Compound	Space group	Case	Method	Remark	Result
AgMgGaTe3	Cm	-	HSE	-	computed smallest valence-to-conduction band separation at the same k-point 1.04 eV; volumetric mass density 5.06 g cm⁻³; decomposition energy ΔE$_d$ (compound minus competing phases) 27 meV atom⁻¹
PtCa$_2$O$_4$	Cmmm	-	HSE	-	formation energy -2.05 eV per atom
CdTl$_2$GeS$_4$	I$\bar{4}$2m	(1 1 0) face	r²SCAN	may be polar	surface energy γ 0.59 J m-2
ZnPt$_5$As	P4/mmm	-	r²SCAN	-	root mean square Fermi velocity 4.84 10⁵ m/s; plasma frequency along the a axis 4.26 eV; plasma frequency along the b axis 4.26 eV; ω$_p$ (E ∥ c) 4.14 eV
C40 Sn$_2$Hf	-	-	r²SCAN	-	volumetric mass density 10.35 g cm⁻³; decomposition energy ΔE$_d$ (compound minus competing phases) -2 meV atom⁻¹; cohesive energy 4.55 eV per atom; density of states at the Fermi level 0.40 per eV per atom
Ca2Ir3Al9	Cmcm	-	r²SCAN	-	volumetric mass density 6.33 g cm⁻³; decomposition energy ΔE$_d$ (compound minus competing phases) -68 meV atom⁻¹; cohesive energy 4.94 eV per atom; density of states at the Fermi level 0.33 per eV per atom
ZnHg$_2$Se$_3$	Imm2	temperature: 300	Boltzmann equation in r²SCAN+rVV10	without scattering by electrons	BTE-calculated mean phonon thermal conductivity κ$_{ph}$ at room temperature using the r²SCAN functional 0.59 W/(m·K); κ$_{lat}$ along the lowest-conductivity axis (T = 300 K, BTE, r²SCAN) 0.43 W/(m·K); max-to-min anisotropy ratio of the phonon thermal conductivity at room temperature from r²SCAN BTE calculations 2.02
CaMn4O8	P21/c	-	r²SCAN+U	-	formation energy -2.21 eV per atom
PtCaGe$_2$	Immm	-	r²SCAN	-	V/N 19.7 Å^3/atom
GaPd$_2$Mg$_2$	Immm	-	r²SCAN	-	root mean square Fermi velocity 9.46 10⁵ m/s; plasma frequency along the a axis 8.50 eV; plasma frequency along the b axis 4.82 eV; ω$_p$ (E ∥ c) 6.30 eV
SnZnAsP	I2$_1$2$_1$2$_1$	(1 2 1) face	r²SCAN	-	surface energy γ 0.77 J m-2
RuAlSrO$_5$	C2/c	-	r²SCAN	-	computed band gap 1.21 eV
AlRb$_6$Sb$_3$	P2$_1$/m	(1 0 $\bar{1}$) face	r²SCAN+rVV10	-	E$_{vac}$ − E$_{VBM}$ 1.92 eV
Ag2ZnSnS4	I-42m	-	HSE	-	computed band gap 1.34 eV
CdSb2S4	C2/m	-	HSE	-	formation energy -0.39 eV per atom
SrZrSe3	Pnma	-	r²SCAN	-	volumetric mass density 5.26 g cm⁻³; decomposition energy ΔE$_d$ (compound minus competing phases) 12 meV atom⁻¹; cohesive energy 4.90 eV per atom
Al$_2$BaGe$_2$	Pnma	-	r²SCAN+rVV10	-	formation energy -0.51 eV per atom
MgZn4Se5	I-4	temperature: 600, bands: hse06, carriers: electrons, doping: 19	AMSET without the carriers' screening of phonons (r²SCAN's bands fitted to HSE06's, with spin-orbit coupling)	-	μ$_n$ at 600 K from AMSET 120 cm² V⁻¹ s⁻¹; AMSET electron mobility along the second-best axis at 600 K 120 cm² V⁻¹ s⁻¹; ratio of POP to total scattering rate for electrons in the pristine crystal at T = 600 K 97 %; electron POP scattering rate at 600 K (undoped crystal) 85.0 per ps; μ$_n$ from AMSET at 600 K and 10¹⁹ electrons/cm³ 90 cm² V⁻¹ s⁻¹; σ (AMSET, n$_e$ = 10¹⁹ cm⁻³, T = 600 K) 144 S/cm
Al$_2$Sr$_2$O$_5$	Ima2	-	r²SCAN+rVV10	-	formation energy -3.27 eV per atom
V$_3$Ti$_2$Li$_3$O$_{10}$	P$\bar{1}$	-	r²SCAN+U	-	volumetric mass density 3.89 g cm⁻³; decomposition energy ΔE$_d$ (compound minus competing phases) 50 meV atom⁻¹
Bi5Se5S2	C2/m	-	r²SCAN+rVV10	-	V/N 28.0 Å^3/atom
orthorhombic SnZnN$_2$	Pna2$_1$	-	r²SCAN+rVV10	-	volumetric mass density 6.59 g cm⁻³; decomposition energy ΔE$_d$ (compound minus competing phases) -107 meV atom⁻¹; cohesive energy 3.84 eV per atom
PdTl$_2$Se$_2$	Pbam	-	Meep, on r²SCAN+rVV10	-	wire-grid polarizer extinction ratio at 365 nm 29.4 dB; wire-grid transmission for the passed polarisation at 365 nm 65 %
ZnNbTi$_2$	Fm$\bar{3}$m	-	r²SCAN+rVV10, with independent particles	-	extinction coefficient k of the film at 193 nm 1.84; refractive index n of the film at 193 nm 1.19; thickness needed to block 193 nm light to OD 3 60 nm